PBEsol on HSE06 geometries gives a P-on-N substitution neighboring a F interstitial defect (P_N–F_i) in GaN (charge 0, spin 1/2, about Cs symmetry, nucleus: Ga with 3 N at 1.92 to 1.95 Å, 1 F at 2.11 Å and 1 P at 2.35 Å, 2.35 Å from the atom with the most spin) (remark: this charge is never the stable one; the isotropic part lacks core polarization) a gallium-69 contact hyperfine constant of 25.7 MHz and an anisotropic part (A∥ − a_iso)/2 of the ⁶⁹Ga hyperfine interaction of 18.5 MHz.
HSE06 hybrid DFT predicts that a N-on-O substitution neighboring a N-on-O substitution (N_O–N_O) in monoclinic Ga2O3 (charge -1, spin 1/2, on the O site with 3 Ga at a mean 1.87 Å and the O site with 3 Ga at a mean 1.87 Å, about C2h symmetry, nucleus: Ga with 1 N at 1.90 Å and 5 O at 1.97 to 2.15 Å, 1.9 Å from the atom with the most spin, mean of 2 alike) (remark: this charge is never the stable one; the isotropic part lacks core polarization) has a gallium-69 contact hyperfine constant of -82.5 MHz and an anisotropic part (A∥ − a_iso)/2 of the ⁶⁹Ga hyperfine interaction of 1.87 MHz.